DFT results

* ZnInGaSe4 (space group I-4), (110) surface, ending in half a plane of InSe2 over Se, from the bulk band edges: HSE ionization energy 6.6 eV
* AgCoF5 (space group C2/c), (010) surface, ending in half a plane of Ag2Co2 over 2 F, from the bulk band edges: r2SCAN+U electron affinity 7.1 eV
* Mg3MoN4 (space group Pmn21), interstitial Mg: r2SCAN with HSE06 band edges (remark: further charges may be stable) E(+/2+) - E_VBM 3.07 eV, E_CBM - E(+/2+) 1.19 eV, E(0/+) - E_VBM 3.88 eV, E_CBM - E(0/+) 0.37 eV
* cubic Y2O3 (space group Ia-3), Ca on Y's site next to N on O's site: r²SCAN metastable E(3+/4+) - E_VBM -0.57 eV, metastable E(0/+) - E_VBM 1.53 eV, metastable E(-/0) - E_VBM 1.09 eV
* 2H-molybdenum(IV) telluride (space group #194), Mo-on-Te antisite defect (Mo_Te): HSE (remark: further charges may be stable) E(0/+) - E_VBM 0.49 eV, E_CBM - E(0/+) 0.72 eV, E(-/0) - E_VBM 0.61 eV, E_CBM - E(-/0) 0.60 eV
* M-type gadolinium orthotantalate (11-1) surface, top layer O, then Gd: r²SCAN lowest empty surface level below the bottom of the conduction band 0.20 eV, direction-averaged surface stress (tensile positive) 0.8 N/m
* Sc1.25Ti3.75Ge3 (space group #193), random substitutional alloy: r²SCAN formation energy per atom -0.7 eV/atom
* AgCd2GaSe4 (001) surface (space group #121), top layer half a plane of Cd, then 2 Se: r2SCAN+rVV10 direction-averaged surface stress (tensile positive) 0.3 N/m